diamond cubic silicon, Sn-Pt pair (Sn_Si–Pt_Si), charge state -1, total spin 1/2, approximate point group C1 / r²SCAN on HSE06 geometries (remark: sensitive to the k-mesh) / summed spin population Σρ(Pt): 0.21 electrons / summed spin population Σρ(Si): 0.78 electrons / summed spin population Σρ(Sn): 0.01 electrons